HSE predicts that C on Al's site next to a vacancy of Al in alpha-Al2O3 in R-3c (charge 0, spin 1, about C1 symmetry, nucleus: Al with 6 O at 1.81 to 2.05 Å, 4.23 Å from the atom with the most spin) (remark: the ground state is unsure; the isotropic part lacks core polarization) has an isotropic ²⁷Al hyperfine coupling a of -10.7 MHz and an axial ²⁷Al hyperfine coupling b (A∥ = a + 2b) of 0.46 MHz.
r2SCAN on HSE06 geometries predicts that interstitial C in wurtzite AlN in P63mc (charge +3, spin 1/2, about C3v symmetry, nucleus: Al with 4 N at 1.87 to 1.92 Å, 3.94 Å from the atom with the most spin, mean of 3 alike) (remark: this charge is never the stable one; a lower, rearranged state exists; the isotropic part lacks core polarization) has an isotropic ²⁷Al hyperfine coupling a of 3.78 MHz and an axial ²⁷Al hyperfine coupling b (A∥ = a + 2b) of 0.28 MHz.